DFT results

Formula & System & Functional & Remark & (+1/-1) charge transition level above the a-InGaZnO₄ VBM [eV] & E_CBM(a-InGaZnO₄) − ε(+1/-1) [eV] & (+1/-1) charge transition level above the a-SiO₂ VBM [eV] & E_CBM(a-SiO₂) − ε(+1/-1) [eV] \\
\hline
interstitial H near the interface of amorphous SiO2 on amorphous InGaZnO4 & 0.6 Å into the amorphous SiO2 from interface 2, bonded to 1 O at charge +1, bonded to 1 Si at charge -1 & HSE06 & one site in one model; one charge is only metastable; its depth differs with its charge; this method missed its lab check & 3.30 & -0.67 & 4.42 & 3.06 \\